Simulation summary

With r²SCAN+U, we obtain for V2P5O16 (P2/c) a magnetic moment at the V site of 1.20 μB.
Calculations on Fe14CrGe (Cmmm) with r2SCAN meta-GGA yield a magnetic moment at the Cr site of -2.83 μB and a magnetic moment at the Ge site of -0.09 μB.
Calculations on AlFe2Hf2 (Cmmm) with r2SCAN meta-GGA yield a magnetic moment at the Hf site of -0.22 μB and a magnetic moment at the Fe site of 2.12 μB.
Calculations on Zr3WMn8 (P1) with r2SCAN meta-GGA yield a magnetic moment at the W site of -0.19 μB.